First-principles data

DFT-LDA gives a neutral Ag vacancy (V_Ag) in Sc-Ir-Ag compound Sc4Ir3Ag (space group P4/mmm) (32-atom simulation cell, with respect to the elemental phases) (remark: doubtful: it includes the strain energy of another functional's geometry) a formation energy of 1.6 eV.